Simulation summary

r2SCAN predicts that the (111) surface of Heusler MgNi2In (Fm-3m) (ending in half a plane of Mg over Ni) has an outer atoms move out from slab middle (Mg) of -0.08 Å. r2SCAN gives a (1 0 0)-oriented Hf₇ZrO₁₆ surface (P-1) (terminated by 2 O over 2 O and Hf₂O₂) an outer atoms move out from slab middle (O) of 0.02 Å. r2SCAN predicts that a (1 1 1)-oriented Pd₂AuBi surface (Fm-3m) (terminated by a half-occupied layer of Bi over Pd) has an outer atoms move out from slab middle (Bi) of -0.23 Å. r2SCAN gives a (1 3 1)-oriented Ta₅NbC₆ surface (C2/m) (terminated by Ta₅NbC₆ over Ta₅NbC₆) an outer atoms move out from slab middle (C) of 0.06 Å, an outer atoms move out from slab middle (Ta) of -0.13 Å and an outer atoms move out from slab middle (Nb) of -0.13 Å. r2SCAN predicts that a (1 0 0)-oriented Sr₂Bi₂O₅ surface (P2₁/m) (terminated by O over Bi) has an outer atoms move out from slab middle (O) of -0.16 Å. r2SCAN predicts that the (001) surface of Co3Sn2 (Pnma) (ending in Sn over 3 Co) has an outer atoms move out from slab middle (Sn) of -0.02 Å. r2SCAN predicts that a (0 0 1)-oriented LaIrSiN surface (P4/nmm) (terminated by N over La) has an outer atoms move out from slab middle (N) of -0.02 Å. r2SCAN predicts that a (1 1 2)-oriented MgB₂C₂ surface (Cmce) (terminated by a half-occupied layer of B₄C₂ over C) has an outer atoms move out from slab middle (B) of 0.02 Å and an outer atoms move out from slab middle (C) of -0.10 Å. r2SCAN predicts that a (0 0 1)-oriented orthorhombic NdBO₃ surface (terminated by O over Nd) has an outer atoms move out from slab middle (O) of 0.06 Å. r2SCAN+rVV10 predicts that a (0001)-oriented HgAs₂ surface (P-3m1) (terminated by a half-occupied layer of Hg over As) has an outer atoms move out from slab middle (Hg) of -0.12 Å. r2SCAN predicts that a (1 1 0)-oriented MgB₂O₄ surface (C2/c) (terminated by O over B) has an outer atoms move out from slab middle (O) of -0.03 Å. r2SCAN+rVV10 gives a (1 0 1)-oriented Cs₄PbO₄ surface (P2₁/c) (terminated by 2 O over O) an outer atoms move out from slab middle (O) of -0.61 Å. r2SCAN gives the (10-11) surface of Sc4PdPt2 (R-3m) (ending in Sc over Pt, Sc and Pd) an outer atoms move out from slab middle (Sc) of -0.07 Å. r2SCAN+U predicts that a (0 0 1)-oriented CaFeF₅ surface (P2₁/c) (terminated by a half-occupied layer of F over F, Fe, F, F, F, 2 Ca, F, F, F, Fe, F, 2 F and F) has an outer atoms move out from slab middle (F) of -0.09 Å. r2SCAN predicts that a (0 0 1)-oriented Mg₂OS surface (Pmmn) (terminated by MgS over O) has an outer atoms move out from slab middle (S) of 0.11 Å and an outer atoms move out from slab middle (Mg) of -0.05 Å. r2SCAN gives a (0 0 1)-oriented RhIr₅B₄ surface (C2/m) (terminated by a half-occupied layer of Ir over Ir and B) an outer atoms move out from slab middle (Ir) of -0.35 Å.